Calculated properties

- rhombohedral ordered ZnS<sub>0.125</sub>Se<sub>0.875</sub> in No. 160, neutral antisite sulfur on the selenium sublattice (site 1 of 7), 48-atom supercell, elemental reference states: r²SCAN+D3(BJ)-ATM defect formation energy -0.35 eV
- Au3VSe4 in P-43m, neutral Au vacancy, 32-atom cell, from the pure elements: SevenNet-l3i5 (machine-learned potential) defect formation energy -0.30 eV
- tetragonal Ca<sub>2</sub>PdAu in No. 123, neutral hydrogen interstitial defect, 32-atom supercell, elemental reference states: r2SCAN meta-GGA defect formation energy -0.36 eV
- trigonal ordered NaNbSe<sub>1.5</sub>S<sub>0.5</sub> in No. 156, neutral sulfur self-interstitial, 32-atom supercell, elemental reference states: r²SCAN+D3(BJ)-ATM defect formation energy 1.82 eV
- ScPS<sub>4</sub>, neutral vacancy on the sulfur sublattice (site 4 of 4) in a sheet, 36-atom supercell, elemental reference states: BEEF-vdW (remark: doubtful: it includes the strain energy of another functional's geometry) defect formation energy 1.35 eV
- cubic ordered W<sub>0.25</sub>Mo<sub>0.75</sub> in No. 223, neutral vacancy on the molybdenum sublattice, 32-atom simulation cell, W-rich chemical potentials: r²SCAN+SOC (remark: doubtful: it includes the strain energy of another functional's geometry) defect formation energy 3.76 eV
- trigonal LiCaGaF<sub>6</sub> in No. 149, neutral vacancy on the fluorine sublattice, 27-atom supercell, elemental reference states: SevenNet-0 (machine-learned potential) defect formation energy 5.23 eV
- trigonal CaCu<sub>6</sub>Sb<sub>4</sub> in No. 143, neutral vacancy on the copper sublattice (10-fold site), 33-atom supercell, elemental reference states: HSE06 hybrid DFT (remark: doubtful: it includes the strain energy of another functional's geometry) defect formation energy 0.34 eV